First-principles data

* NaLiO (F-43m): HISS calculated energy band gap 5.67 eV
* Cs3Br2Cl (Cmcm): PET-OMAD-S (machine-learned potential) polycrystalline shear wave velocity 1.147 km/s, θ_D from elastic constants 108.1 K